ScZrPd6 in P4/mmm, (001) surface by DFT-r2SCAN → γ$_{surf}$ 1.82 J m⁻²
GaAlSiO$_4$(110) in Pna2$_1$, #33 by DFT-r2SCAN → γ$_{surf}$ 0.71 J m⁻²
MgBeBN in P63/mmc, (10-12) surface by DFT-r2SCAN → γ$_{surf}$ 1.73 J m⁻²
CdGaAlSiAs$_4$(102) in I$\bar{4}$, #82 by DFT-r2SCAN → γ$_{surf}$ 0.66 J m⁻²